Computed values

1. low-density non-crystalline InGaZnO4 (mass density 4.75 g/cm³), defect-free, quenched sample 3: LAK ΔSCF on r2SCAN geometries (remark: such values missed their lab check; a learned potential made the glass) mean O 1s − In 3d core-level binding energy difference minus that of crystalline In2O3 0.19 eV, Δ(ΔBE) vs. crystalline β-Ga2O3 (mean O 1s BE minus mean Ga 2p BE) -0.24 eV, mean O 1s − Zn 2p core-level binding energy difference minus that of crystalline ZnO -0.32 eV